Relaxed structures from a DFT study of the reaction CCl4(g) → CCl3* + Cl* (dissociative adsorption; CCl3 goes to the Sb atom and Cl to the Ga atom) at two bonded surface atoms (bare Ga and bare Sb) on clean GaSb(110)

They can include metastable forms and reference structures, such as a clean host or a free molecule. Learned potentials proposed many of the starting structures, and made any amorphous part.

A slab (CCl4Ga30H12Sb30), relaxed in r2SCAN+rVV10 with the first 24 atoms held:
77
Lattice="12.9505 0 0 0 12.2098 0 0 0 30" pbc="T T F"
H 2.158 3.586 6
H 6.475 3.586 6
H 10.792 3.586 6
H 2.158 9.691 6
H 6.475 9.691 6
H 10.792 9.691 6
H 0 0.906 6.122
H 4.317 0.906 6.122
H 8.634 0.906 6.122
H 0 7.011 6.122
H 4.317 7.011 6.122
H 8.634 7.011 6.122
Ga 0 0 7.404
Ga 4.317 0 7.404
Ga 8.634 0 7.404
Sb 2.158 4.579 7.404
Sb 6.475 4.579 7.404
Sb 10.792 4.579 7.404
Ga 0 6.105 7.404
Ga 4.317 6.105 7.404
Ga 8.634 6.105 7.404
Sb 2.158 10.684 7.404
Sb 6.475 10.684 7.404
Sb 10.792 10.684 7.404
Ga 2.158 2.972 9.517
Ga 6.475 2.973 9.52
Ga 10.793 2.973 9.521
Ga 2.16 9.078 9.521
Ga 6.475 9.077 9.517
Ga 10.792 9.076 9.518
Sb 0.001 1.446 9.574
Sb 4.317 1.447 9.575
Sb 8.633 1.448 9.574
Sb 0.001 7.554 9.575
Sb 4.317 7.552 9.575
Sb 8.633 7.553 9.574
Sb 2.159 4.481 11.702
Sb 6.475 4.48 11.709
Sb 10.792 4.485 11.707
Ga 0.002 6.016 11.706
Ga 4.317 6.013 11.703
Ga 8.632 6.015 11.704
Sb 2.16 10.579 11.715
Sb 6.474 10.581 11.707
Sb 10.792 10.578 11.708
Ga 0 12.111 11.7
Ga 4.317 12.115 11.703
Ga 8.634 12.113 11.7
Sb 0 1.47 13.834
Sb 4.32 1.468 13.84
Sb 8.634 1.465 13.839
Ga 2.16 3.006 13.922
Ga 6.48 3.007 13.935
Ga 10.792 3.005 13.927
Sb 0.004 7.566 13.858
Sb 4.314 7.553 13.854
Sb 8.63 7.565 13.855
Ga 2.165 9.107 13.947
Ga 6.468 9.102 13.93
Ga 10.792 9.103 13.935
Ga 0 5.557 15.53
Ga 8.627 5.564 15.537
Ga 4.312 11.682 15.523
Ga 8.642 11.677 15.518
Ga 12.946 11.689 15.518
Ga 4.311 5.597 15.605
Sb 2.147 4.248 16.276
Sb 6.477 4.26 16.287
Sb 10.789 4.271 16.283
Sb 2.149 10.406 16.288
Sb 6.478 10.396 16.269
Sb 10.796 10.388 16.28
Cl 4.483 7.558 17.822
Cl 1.838 7.114 18.957
C 3.57 7.01 19.277
Cl 4.027 5.349 19.65
Cl 3.997 8.078 20.615

A slab (CCl4Ga30H12Sb30), relaxed in r2SCAN+rVV10 with the first 24 atoms held:
77
Lattice="12.9505 0 0 0 12.2098 0 0 0 30" pbc="T T F"
H 2.158 3.586 6
H 6.475 3.586 6
H 10.792 3.586 6
H 2.158 9.691 6
H 6.475 9.691 6
H 10.792 9.691 6
H 0 0.906 6.122
H 4.317 0.906 6.122
H 8.634 0.906 6.122
H 0 7.011 6.122
H 4.317 7.011 6.122
H 8.634 7.011 6.122
Ga 0 0 7.404
Ga 4.317 0 7.404
Ga 8.634 0 7.404
Sb 2.158 4.579 7.404
Sb 6.475 4.579 7.404
Sb 10.792 4.579 7.404
Ga 0 6.105 7.404
Ga 4.317 6.105 7.404
Ga 8.634 6.105 7.404
Sb 2.158 10.684 7.404
Sb 6.475 10.684 7.404
Sb 10.792 10.684 7.404
Ga 2.157 2.974 9.519
Ga 6.476 2.973 9.52
Ga 10.791 2.973 9.518
Ga 2.157 9.076 9.516
Ga 6.474 9.075 9.516
Ga 10.793 9.077 9.519
Sb -0.001 1.447 9.574
Sb 4.317 1.448 9.573
Sb 8.634 1.446 9.575
Sb 0 7.551 9.579
Sb 4.316 7.551 9.575
Sb 8.634 7.555 9.572
Sb 2.158 4.483 11.706
Sb 6.478 4.484 11.707
Sb 10.791 4.484 11.703
Ga 0.001 6.017 11.715
Ga 4.317 6.015 11.708
Ga 8.635 6.018 11.702
Sb 2.156 10.58 11.705
Sb 6.472 10.576 11.707
Sb 10.792 10.577 11.712
Ga 4.317 12.112 11.697
Ga 8.63 12.107 11.699
Ga 12.948 12.114 11.7
Sb 4.321 1.475 13.828
Sb 8.629 1.454 13.841
Sb 12.946 1.474 13.833
Ga 2.158 3.009 13.927
Ga 6.479 3.008 13.928
Ga 10.779 2.999 13.915
Sb 0 7.556 13.876
Sb 4.311 7.562 13.862
Sb 8.633 7.568 13.853
Ga 2.154 9.104 13.929
Ga 6.471 9.104 13.936
Ga 10.797 9.105 13.942
Ga 4.302 5.56 15.544
Ga 8.622 5.566 15.531
Ga 4.349 11.696 15.512
Ga 8.644 11.672 15.53
Ga 12.938 11.694 15.52
Ga 12.946 5.557 15.571
Sb 2.171 10.434 16.243
Sb 2.156 4.246 16.287
Sb 6.468 4.27 16.286
Sb 10.77 4.253 16.266
Sb 6.483 10.384 16.285
Sb 10.801 10.382 16.295
Cl 1.482 7.939 18.47
Cl 12.598 5.778 19.105
C 1.012 6.744 19.717
Cl 2.382 5.679 20.066
Cl 0.521 7.592 21.189

A slab (CCl4Ga30H12Sb30), relaxed in r2SCAN+rVV10 with the first 24 atoms held:
77
Lattice="12.9505 0 0 0 12.2098 0 0 0 30" pbc="T T F"
H 2.158 3.586 6
H 6.475 3.586 6
H 10.792 3.586 6
H 2.158 9.691 6
H 6.475 9.691 6
H 10.792 9.691 6
H 0 0.906 6.122
H 4.317 0.906 6.122
H 8.634 0.906 6.122
H 0 7.011 6.122
H 4.317 7.011 6.122
H 8.634 7.011 6.122
Ga 0 0 7.404
Ga 4.317 0 7.404
Ga 8.634 0 7.404
Sb 2.158 4.579 7.404
Sb 6.475 4.579 7.404
Sb 10.792 4.579 7.404
Ga 0 6.105 7.404
Ga 4.317 6.105 7.404
Ga 8.634 6.105 7.404
Sb 2.158 10.684 7.404
Sb 6.475 10.684 7.404
Sb 10.792 10.684 7.404
Ga 2.159 2.962 9.5
Ga 6.474 2.974 9.522
Ga 10.791 2.971 9.521
Ga 2.165 9.082 9.526
Ga 6.475 9.078 9.52
Ga 10.787 9.076 9.518
Sb -0.001 1.443 9.573
Sb 4.318 1.441 9.577
Sb 8.632 1.449 9.573
Sb 0.002 7.559 9.572
Sb 4.318 7.55 9.578
Sb 8.632 7.551 9.575
Sb 2.166 4.49 11.668
Sb 6.477 4.479 11.712
Sb 10.785 4.487 11.71
Ga 4.332 6.019 11.712
Ga 8.627 6.025 11.716
Ga 12.944 6.009 11.694
Sb 2.159 10.565 11.734
Sb 6.481 10.582 11.71
Sb 10.783 10.585 11.703
Ga -0.001 12.102 11.693
Ga 4.32 12.104 11.703
Ga 8.632 12.13 11.707
Sb 4.362 1.438 13.849
Sb 12.928 1.449 13.827
Ga 2.173 2.9 13.792
Sb 12.94 7.586 13.831
Sb 8.623 1.48 13.851
Ga 10.787 3.013 13.933
Sb 4.331 7.523 13.866
Sb 8.617 7.588 13.861
Ga 6.445 9.126 13.948
Ga 10.776 9.133 13.942
Ga 6.48 3.05 13.964
Ga 2.197 9.09 13.981
Ga 8.595 5.593 15.544
Ga 12.734 5.639 15.549
Ga 0.028 11.682 15.533
Ga 8.629 11.684 15.528
Ga 4.314 11.666 15.563
Sb 2.207 4.605 15.834
Ga 4.571 5.988 16.007
Sb 6.51 4.243 16.335
Sb 10.704 4.244 16.33
Sb 2.157 10.37 16.317
Sb 6.487 10.385 16.309
Sb 10.8 10.409 16.288
Cl 0.645 2.202 17.591
C 2.089 3.265 17.628
Cl 3.557 2.238 17.706
Cl 4.341 7.288 17.762
Cl 2.018 4.278 19.079

A slab (CCl4Ga30H12Sb30), relaxed in r2SCAN+rVV10 with the first 24 atoms held:
77
Lattice="12.9505 0 0 0 12.2098 0 0 0 27.5" pbc="T T F"
H 2.158 3.586 6
H 6.475 3.586 6
H 10.792 3.586 6
H 2.158 9.691 6
H 6.475 9.691 6
H 10.792 9.691 6
H 0 0.906 6.122
H 4.317 0.906 6.122
H 8.634 0.906 6.122
H 0 7.011 6.122
H 4.317 7.011 6.122
H 8.634 7.011 6.122
Ga 0 0 7.404
Ga 4.317 0 7.404
Ga 8.634 0 7.404
Sb 2.158 4.579 7.404
Sb 6.475 4.579 7.404
Sb 10.792 4.579 7.404
Ga 0 6.105 7.404
Ga 4.317 6.105 7.404
Ga 8.634 6.105 7.404
Sb 2.158 10.684 7.404
Sb 6.475 10.684 7.404
Sb 10.792 10.684 7.404
Ga 2.158 2.972 9.517
Ga 6.475 2.973 9.521
Ga 10.792 2.973 9.52
Ga 2.16 9.078 9.521
Ga 6.474 9.077 9.517
Ga 10.792 9.076 9.518
Sb 0 1.446 9.574
Sb 4.317 1.446 9.575
Sb 8.634 1.447 9.574
Sb 0.001 7.553 9.575
Sb 4.317 7.551 9.575
Sb 8.633 7.553 9.574
Sb 2.159 4.48 11.703
Sb 6.475 4.479 11.71
Sb 10.791 4.485 11.706
Ga 0.002 6.015 11.705
Ga 4.316 6.013 11.703
Ga 8.632 6.015 11.704
Sb 2.16 10.579 11.715
Sb 6.474 10.58 11.707
Sb 10.792 10.578 11.709
Ga 0 12.111 11.7
Ga 4.317 12.115 11.703
Ga 8.635 12.111 11.7
Sb 0 1.47 13.834
Sb 4.32 1.467 13.841
Sb 8.634 1.463 13.839
Ga 2.16 3.006 13.924
Ga 6.48 3.006 13.936
Ga 10.791 3.004 13.925
Sb 0.004 7.564 13.858
Sb 4.314 7.553 13.853
Sb 8.631 7.564 13.855
Ga 2.164 9.106 13.947
Ga 6.468 9.101 13.93
Ga 10.792 9.102 13.935
Ga 8.628 5.562 15.537
Ga 12.948 5.555 15.53
Ga 4.312 11.681 15.524
Ga 8.643 11.675 15.519
Ga 12.945 11.689 15.517
Ga 4.311 5.595 15.604
Sb 2.147 4.248 16.277
Sb 6.478 4.26 16.288
Sb 10.787 4.268 16.282
Sb 2.147 10.405 16.287
Sb 6.478 10.395 16.27
Sb 10.797 10.387 16.281
Cl 4.484 7.563 17.818
Cl 1.852 7.102 18.977
C 3.587 7.014 19.283
Cl 4.06 5.357 19.66
Cl 4.017 8.091 20.612

A slab (CCl4Ga30H12Sb30), relaxed in r2SCAN+rVV10 with the first 24 atoms held:
77
Lattice="12.9505 0 0 0 12.2098 0 0 0 27.5" pbc="T T F"
H 2.158 3.586 6
H 6.475 3.586 6
H 10.792 3.586 6
H 2.158 9.691 6
H 6.475 9.691 6
H 10.792 9.691 6
H 0 0.906 6.122
H 4.317 0.906 6.122
H 8.634 0.906 6.122
H 0 7.011 6.122
H 4.317 7.011 6.122
H 8.634 7.011 6.122
Ga 0 0 7.404
Ga 4.317 0 7.404
Ga 8.634 0 7.404
Sb 2.158 4.579 7.404
Sb 6.475 4.579 7.404
Sb 10.792 4.579 7.404
Ga 0 6.105 7.404
Ga 4.317 6.105 7.404
Ga 8.634 6.105 7.404
Sb 2.158 10.684 7.404
Sb 6.475 10.684 7.404
Sb 10.792 10.684 7.404
Ga 2.159 2.962 9.5
Ga 6.474 2.974 9.522
Ga 10.791 2.971 9.521
Ga 2.165 9.082 9.526
Ga 6.475 9.078 9.52
Ga 10.787 9.076 9.518
Sb -0.001 1.443 9.573
Sb 4.318 1.441 9.577
Sb 8.632 1.449 9.573
Sb 0.002 7.559 9.572
Sb 4.318 7.55 9.578
Sb 8.632 7.551 9.575
Sb 2.166 4.49 11.668
Sb 6.477 4.479 11.712
Sb 10.785 4.487 11.71
Ga 4.332 6.019 11.712
Ga 8.627 6.025 11.716
Ga 12.944 6.009 11.694
Sb 2.159 10.565 11.734
Sb 6.481 10.582 11.71
Sb 10.783 10.585 11.703
Ga -0.001 12.102 11.693
Ga 4.32 12.104 11.703
Ga 8.632 12.13 11.707
Sb 4.362 1.438 13.849
Sb 12.928 1.449 13.827
Ga 2.173 2.899 13.792
Sb 12.94 7.586 13.831
Sb 8.623 1.48 13.851
Ga 10.787 3.013 13.933
Sb 4.331 7.523 13.866
Sb 8.617 7.588 13.861
Ga 6.445 9.126 13.948
Ga 10.776 9.133 13.942
Ga 6.48 3.05 13.964
Ga 2.197 9.09 13.981
Ga 8.595 5.593 15.544
Ga 12.734 5.639 15.549
Ga 0.028 11.682 15.533
Ga 8.629 11.684 15.528
Ga 4.314 11.666 15.563
Sb 2.207 4.605 15.834
Ga 4.572 5.988 16.007
Sb 6.51 4.243 16.335
Sb 10.704 4.244 16.33
Sb 2.157 10.37 16.317
Sb 6.487 10.385 16.309
Sb 10.8 10.409 16.288
Cl 0.645 2.202 17.591
C 2.089 3.265 17.628
Cl 3.557 2.238 17.706
Cl 4.341 7.288 17.762
Cl 2.018 4.277 19.079
